Simulation summary

According to r²SCAN, an N vacancy near the interface of SiO2 on Si3N4 (3.6 Å into the amorphous Si3N4 from interface 2, at a site bonded to 3 Si) (remark: one site in one model; the same calculation in HSE06 missed its lab check) has a transition level above valence band of amorphous Si3N4 (0/-1) of 2.31 eV.